Al$_{3}$Cu$_{2}$Sr$_{2}$ (C2/m) | r2SCAN | states at the Fermi level per eV per atom of its element (Sr 4d) 0.50 | states at the Fermi level per eV per atom of its element (Cu 3d) 0.085 | states at the Fermi level per eV per atom of its element (Al 3p) 0.36
Fe$_{2}$Mn (Cmcm) | r2SCAN | states at the Fermi level per eV per atom of its element (Mn 3d) 0.37 | states at the Fermi level per eV per atom of its element (Fe 3d) 0.56